1. SnK2Te3 (space group Cmce): PBE heat of formation -0.7 eV per atom
2. GeBiSbSe4 (space group R3m): rev-vdW-DF2 heat of formation -0.3 eV per atom
3. La2O2Bi2Se3S, ultrathin sheet: PBE heat of formation -1.7 eV per atom
4. NbTiSi4 (space group F222): PBE (remark: doubtful: it includes the strain energy of another functional's geometry) heat of formation -0.5 eV per atom
5. Ga7AlSrBa (space group Cm): PBE+D3(BJ) (remark: doubtful: it includes the strain energy of another functional's geometry) heat of formation -0.4 eV per atom
6. InBGaAl2P5 (space group R3m): PET-MAD-S 1.6 (machine-learned potential) heat of formation -0.4 eV per atom
7. Mg3Zn2O5 (space group Immm): PBEsol+D3(BJ) (remark: doubtful: it includes the strain energy of another functional's geometry) heat of formation -2.3 eV per atom
8. PtSnSe4 (space group P2/m): PET-OMAD-S (machine-learned potential) (remark: doubtful: it includes the strain energy of another functional's geometry) heat of formation -0.4 eV per atom
9. NbMnP2 (space group P-3m1): MACE-MPA-0 (machine-learned potential) heat of formation -0.7 eV per atom
10. ordered Ga0.2Al0.8As (space group I-4): SevenNet-l3i5+D3(BJ) (machine-learned potential) heat of formation -0.4 eV per atom
11. KP2 (space group Fd-3m): PET-OMat-S (machine-learned potential) heat of formation 0.0 eV per atom
12. BaAg2S2 (space group P-3m1): PBE heat of formation -0.9 eV per atom